r2SCAN run on WVS₄ (tungsten vanadium sulfide) (space group Pmma, No. 51) (remark: doubtful: it includes the strain energy of another functional's geometry) finished: E_form = -0.9 eV/atom
PET-OMat-S (machine-learned potential) run on TaW intermetallic (space group Fd-3m, No. 227) finished: E_form = -0.1 eV/atom
PET-OMAD-S (machine-learned potential) run on Cd3HgSeTe3 (space group Cm) finished: E_form = -0.3 eV/atom
PBEsol run on Cu₂SiSeTe₂ (space group Cmc2₁, No. 36) finished: E_form = -0.1 eV/atom
PET-OMAD-S (machine-learned potential) run on Cd₄ZnS₄Se (space group Imm2, No. 44) finished: E_form = -0.6 eV/atom
LDA run on NaLuO2 (space group R-3m) (remark: doubtful: it includes the strain energy of another functional's geometry) finished: E_form = -3.1 eV/atom
r2SCAN+D3(BJ)-ATM run on CaTa₂O₆ (calcium tantalum oxide) (space group C2/m, No. 12) finished: E_form = -3.3 eV/atom
LDA run on ordered Sn₀.₂₅Ge₁.₇₅Te (space group Cm, No. 8) (remark: doubtful: it includes the strain energy of another functional's geometry) finished: E_form = 0.1 eV/atom
r2SCAN run on Pd2Ni2SnGe (space group P-1) finished: E_form = -0.3 eV/atom
PET-OMat-S (machine-learned potential) run on Ta₅VNi₂ intermetallic (space group P-4m2, No. 115) finished: E_form = -0.1 eV/atom
HSE06 run on scheelite-type ScVO₄ finished: E_form = -3.0 eV/atom
optPBE-vdW run on Sc₄AgIn₂Ga intermetallic (space group R-3m, No. 166) (remark: doubtful: it includes the strain energy of another functional's geometry) finished: E_form = -0.4 eV/atom